{"formula": "Cu2Al2Te3S", "sg": "C2", "xc": "PET-OMat-S (machine-learned potential)", "volume [Å³/atom]": 25.3}
{"formula": "BaMg2PtSi", "sg": "I4mm", "xc": "DFT (PBEsol)", "elastic constant C33 [GPa]": 97.58, "elastic constant C44 [GPa]": 25.06, "Drude plasma energy (mean over directions) [eV]": 3.962, "Drude plasma energy (in the basal plane) [eV]": 3.073, "Drude plasma energy (along c) [eV]": 5.311, "resistivity times mean free path, ρλ (mean over directions) [10⁻¹⁶ Ω m²]": 20.57}
{"formula": "1T-HfSe2", "sg": "P-3m1", "case": "+0.5% uniaxial strain along [0001]", "xc": "rev-vdW-DF2", "volume [Å³/atom]": 24.9}
{"formula": "CaPtSn", "sg": "P4/nmm", "xc": "HSE12s", "calculated band gap [eV]": 0.00}
{"formula": "anti-CdI2-type Ti2O", "case": "+2% strain applied along the [1-100] axis", "xc": "HISS", "density of states within about 0.2 eV of the Fermi level [states/eV per atom]": 0.232, "mean Fermi velocity [10⁵ m/s]": 5.385, "energy relative to the unstrained cell [meV/atom]": 4.774, "uniaxial stress, positive in tension [GPa]": 6.481}
{"formula": "TiP2O6F2", "sg": "P-3m1", "case": "+1.5% biaxial strain in the (0001) plane, other dimensions held", "xc": "HSE06+D3", "remark": "without LO-TO splitting", "highest zone-center phonon frequency [cm-1]": 1160}
{"formula": "BaCaZnTe3", "sg": "Cmcm", "xc": "DFT (r2SCAN)", "hole mass (harmonic mean over directions) [m_e]": 0.393}
{"formula": "WAu", "sg": "Cmme", "case": "at the lattice parameters of NbAu", "xc": "PET-MAD-S 1.6 (machine-learned potential)", "remark": "without LO-TO splitting", "highest zone-center phonon frequency [cm-1]": 169}
{"formula": "Pd4Ni", "sg": "I4/mmm", "xc": "MACE-MPA-0 (machine-learned potential)", "remark": "without LO-TO splitting", "highest zone-center phonon frequency [cm-1]": 220}
{"formula": "CaCdZn2Se4", "sg": "Pmm2", "xc": "TASK", "mean electron effective mass [m_e]": 0.22}
{"formula": "NbW3", "sg": "Immm", "xc": "DFT (r2SCAN)", "longest distance from W to its first shell of neighbours [Å]": 2.790}
{"formula": "Pd5GeP", "sg": "P4/mmm", "xc": "r2SCAN+rVV10+SOC", "volume [Å³/atom]": 14.7}